First-principles data

reaction Cu(CH3CH(CH2)CH3)* → Cu(CH3C(CH2)CH3)* + H* on Al/Cu-terminated θ-CuAl2(101) / harmonic transition-state theory on RPBE//rev-vdW-DF2 (remark: a bond is so stretched that an adsorbate may be little more than its pieces) / base-10 logarithm of the forward reaction rate constant in s⁻¹ at 200 °C 4.6 / base-10 logarithm of the forward reaction rate constant in s⁻¹ at 300 °C 6.0 / base-10 logarithm of the forward reaction rate constant in s⁻¹ at 400 °C 7.0
the reaction CH3OH* → CH2OH* + H* on Rh(211) precovered with 1.7 hfac per nm², 1.78 nm² cell, hfac: hexafluoroacetylacetonate / harmonic transition-state theory on r2SCAN+rVV10//rev-vdW-DF2 (remark: the same calculation in rev-vdW-DF2 missed its lab check on clean surfaces' barriers; the layer has a lower arrangement that the search missed; the layer rearranges into a higher form than its reference, and a lower one may exist; the search may have missed a lower arrangement of the layer; the slab's lower magnetic state isn't used) / base-10 logarithm of the forward reaction rate constant in s⁻¹ at 200 °C 8.6 / base-10 logarithm of the forward reaction rate constant in s⁻¹ at 300 °C 9.1 / base-10 logarithm of the forward reaction rate constant in s⁻¹ at 400 °C 9.5 / lg(k_rev/s⁻¹) at 300 °C, site-normalised, unit coverages 7.3
NH3* → NH2* + H* on the Sc/Si-terminated ScSi(010) surface (lattice constants c < a < b) / harmonic transition-state theory on r2SCAN+rVV10//rev-vdW-DF2 (remark: the same calculation in rev-vdW-DF2 missed its lab check on barriers) / base-10 logarithm of the forward reaction rate constant in s⁻¹ at 200 °C 2.1 / base-10 logarithm of the forward reaction rate constant in s⁻¹ at 300 °C 3.9 / base-10 logarithm of the forward reaction rate constant in s⁻¹ at 400 °C 5.1 / lg(k_rev/s⁻¹) at 300 °C, site-normalised, unit coverages -3.0 / log10 of the reactive sticking coefficient at 300 °C -1.8
decomposition of TiCl4* into TiCl3* and Cl* over Si-terminated C54 TiSi2(111) with N(CH3)2 preadsorbed at 3.7 × 10¹⁴ cm⁻², 1.36 nm² cell / harmonic transition-state theory on RPBE//rev-vdW-DF2 (remark: the surface itself rearranges; the layer rearranges into a higher form than its reference, and a lower one may exist; may be too fast, as any rise to the separated fragments isn't counted) / base-10 logarithm of the forward reaction rate constant in s⁻¹ at 200 °C -17.9 / base-10 logarithm of the forward reaction rate constant in s⁻¹ at 300 °C -12.9 / base-10 logarithm of the forward reaction rate constant in s⁻¹ at 400 °C -9.3 / common logarithm of the reaction probability per surface collision from the gas phase at 300 °C, layer blocking not included -28.3
the reaction Ta(CH3)3Cl* → Ta(CH3)2Cl* + CH3* on Al-terminated Al3Ta(110) precovered with 2.9 C2H5 per nm², 1.4 nm² cell / harmonic transition-state theory on rev-vdW-DF2 (remark: this method missed its lab check on clean surfaces' barriers; the saddle has no imaginary mode on a rigid slab) / base-10 logarithm of the forward reaction rate constant in s⁻¹ at 200 °C 3.5 / base-10 logarithm of the forward reaction rate constant in s⁻¹ at 300 °C 5.3 / base-10 logarithm of the forward reaction rate constant in s⁻¹ at 400 °C 6.6 / lg(k_rev/s⁻¹) at 300 °C, site-normalised, unit coverages 4.4
Ir(CH2CHCH2)(CO)3* dissociation to Ir(CH2CHCH)(CO)3* + H* on CH2CHCH2/Ir(211) with 2.2 CH2CHCH2 species/nm², 1.82 nm² cell / harmonic transition-state theory on optB88-vdW//rev-vdW-DF2 (remark: the same calculation in rev-vdW-DF2 missed its lab check on clean surfaces' barriers; it may split as it lands; may be too fast, as any rise to the separated fragments isn't counted) / base-10 logarithm of the forward reaction rate constant in s⁻¹ at 200 °C 6.8 / base-10 logarithm of the forward reaction rate constant in s⁻¹ at 300 °C 7.8 / base-10 logarithm of the forward reaction rate constant in s⁻¹ at 400 °C 8.6
SiFI3* ⟶ SiI3* + F* on the Si-terminated ZrSi2(021) surface (c < a < b) / harmonic transition-state theory on rev-vdW-DF2 (remark: this method missed its lab check on barriers; the path may rise further; only an estimate, as no saddle converged; further bonds break past the saddle) / base-10 logarithm of the forward reaction rate constant in s⁻¹ at 200 °C 11.9 / base-10 logarithm of the forward reaction rate constant in s⁻¹ at 300 °C 12.0 / base-10 logarithm of the forward reaction rate constant in s⁻¹ at 400 °C 12.0 / lg(k_rev/s⁻¹) at 300 °C, site-normalised, unit coverages 2.7 / log10 of the reactive sticking coefficient at 300 °C 0.0
the reaction CH3CH2I* → CH3CHI* + H* on Ru(0001) precovered with 1.3 dmbd per nm², 1.59 nm² cell, dmbd: 2,3-dimethylbutadiene / harmonic transition-state theory on optB88-vdW//rev-vdW-DF2 (remark: the same calculation in rev-vdW-DF2 missed its lab check on clean surfaces' barriers; only an estimate, as no saddle converged; further bonds break past the saddle) / base-10 logarithm of the forward reaction rate constant in s⁻¹ at 200 °C -2.7 / base-10 logarithm of the forward reaction rate constant in s⁻¹ at 300 °C 0.0 / base-10 logarithm of the forward reaction rate constant in s⁻¹ at 400 °C 2.0
SiCl4(ads) → SiCl3(ads) + Cl(ads) on tetragonal WSi2(112) (Si termination, Cl precoverage 4.8 nm⁻²), 1.24 nm² cell / harmonic transition-state theory on optB88-vdW//rev-vdW-DF2 (remark: the same calculation in rev-vdW-DF2 missed its lab check on clean surfaces' barriers; the barrier may be too high, as the path starts above the reactants' lowest state; the surface itself rearranges; the layer rearranges into a higher form than its reference, and a lower one may exist) / base-10 logarithm of the forward reaction rate constant in s⁻¹ at 200 °C -5.0 / base-10 logarithm of the forward reaction rate constant in s⁻¹ at 300 °C -2.0 / base-10 logarithm of the forward reaction rate constant in s⁻¹ at 400 °C 0.1 / common logarithm of the reaction probability per surface collision from the gas phase at 300 °C, layer blocking not included -14.9
Si2H6* dissociation to 2 SiH3* on the Si-terminated (112) surface of tetragonal MoSi2 with 6.5 Br adatoms per nm², 1.24 nm² cell / harmonic transition-state theory on RPBE//rev-vdW-DF2 (remark: the surface itself rearranges; the layer has a lower arrangement that the search missed; DFT didn't follow the whole path; the reactant is unbound in this method, so this means little) / base-10 logarithm of the forward reaction rate constant in s⁻¹ at 200 °C -18.4 / base-10 logarithm of the forward reaction rate constant in s⁻¹ at 300 °C -13.4 / base-10 logarithm of the forward reaction rate constant in s⁻¹ at 400 °C -9.8
HfI3* → HfI2* + I* on Hf/N-terminated HfN(100) / harmonic transition-state theory on rev-vdW-DF2 (remark: this method missed its lab check on barriers) / base-10 logarithm of the forward reaction rate constant in s⁻¹ at 200 °C 10.4 / base-10 logarithm of the forward reaction rate constant in s⁻¹ at 300 °C 10.7 / base-10 logarithm of the forward reaction rate constant in s⁻¹ at 400 °C 11.0 / lg(k_rev/s⁻¹) at 300 °C, site-normalised, unit coverages 9.9
CH3CHOH* dissociation to CH3CHO* + H* at the (111) surface of platinum / harmonic transition-state theory on RPBE//rev-vdW-DF2 / base-10 logarithm of the forward reaction rate constant in s⁻¹ at 200 °C 7.1 / base-10 logarithm of the forward reaction rate constant in s⁻¹ at 300 °C 8.0 / base-10 logarithm of the forward reaction rate constant in s⁻¹ at 400 °C 8.7 / lg(k_rev/s⁻¹) at 300 °C, site-normalised, unit coverages 13.1